{"formula": "Sc6RhAs2(10-10) slab", "sg": "No. 189", "case": "slab thickness = 6.3 Å", "xc": "TM", "theoretical band gap Eg [eV]": 0.0}